FeYSi metallic glass (atomic ratio Fe:Y:Si = 61:21:18) was studied in r2SCAN (remark: a learned potential made the glass; this method failed its lab check), where its lattice thermal conductivity at 300 K equals 0.59 W/(m K).

CoWP metallic glass (atomic ratio Co:W:P = 68:13:19) was studied in r2SCAN (remark: a learned potential made the glass; this method failed its lab check), where its lattice thermal conductivity at 300 K equals 0.69 W/(m K).